DFT results

Q: What does DFT-LDA give for Nb_Mg^{0} in MgNb2Ir3 [P4/mmm] (24-atom cell, from the pure elements) (remark: doubtful: it includes the strain energy of another functional's geometry)?
A: The formation energy is -0.16 eV.

Q: What does rev-vdW-DF2 give for CaBi2O4 [R-3m] (remark: without LO-TO splitting)?
A: The highest zone-center phonon frequency is 655 cm⁻¹.

Task: estimate the DFT (PBEsol) result for Rb_i^{0} in Rb2Mn3Se4 [Ibam] (36-atom cell, from the pure elements) (remark: not the ground state).
Answer: formation energy 0.62 eV

Task: estimate the HSE06 hybrid DFT result for the (10-10) face of La2PtAs2 [P63/mmc] (3.8 Å film).
Answer: theoretical band gap 0.50 eV

Task: estimate the DFT (PBEsol) result for the (11-20) face of Zr3NbGa2C2 [P3m1] (4.9 Å film).
Answer: surface energy 2.27 J/m²

Task: estimate the r2SCAN meta-GGA result for Cd_In in Ni3InN [Pm-3m] (1 in 8).
Answer: substitution energy 0.07 eV

Task: estimate the r2SCAN+SOC result for the (110) face of HfRhCuZn [F-43m] (6.6 Å film).
Answer: work function 4.28 eV

Q: What does DFT (PBEsol) give for Co3GaAl2Zn [C2/m]?
A: The volume is 12.6 Å³ per atom.

Q: What does rev-vdW-DF2 give for the (110) face of KNa2Sb [Fm-3m] (13.6 Å film)?
A: The ionization potential is 3.44 eV.

Q: What does PET-OMat-S (machine-learned potential) give for the (010) face of Ru3Pt2Ag [Cm] (5.4 Å film)?
A: The surface energy is 2.01 J/m².

Task: estimate the r2SCAN+D3(BJ) result for Hg4Se3S [Pm].
Answer: density 8.302 g/cm³, mean distance to the nearest neighbour 2.456 Å, lattice constant a 4.413 Å, lattice constant b 6.552 Å, lattice constant c 7.412 Å and β of the conventional cell 90.03 °

Task: estimate the HSE06 hybrid DFT result for Cr4BiSe8 [R-3m].
Answer: largest spin moment on one atom 3.126 μB

Q: What does PET-OMat-S (machine-learned potential) give for the (010) face of BaIrP [Cmce] (7.7 Å film)?
A: The surface energy is 1.13 J/m².

Q: What does MACE-MPA-0 (machine-learned potential) give for CsKLi2TiSe4 [P2]?
A: The volume is 30.9 Å³ per atom.

Task: estimate the r2SCAN meta-GGA result for a neutral O interstitial in Ba2TiNbO6 [P4/mmm] (30-atom cell).
Answer: largest shift of a host atom 2.147 Å

Q: What does DFT (PBEsol) give for Cr_V^{0} in V2Cr3 [I4/mmm] (25-atom cell)?
A: The density of states within about 0.4 eV of the Fermi level is 0.678 states/eV per atom.